DFT results

formula & space group & functional & remark & highest phonon wavenumber at q = 0 (without LO–TO splitting) [cm⁻¹] \\
\hline
alpha-Zr & P6_3/mmc & r2SCAN & without LO-TO splitting & 145 \\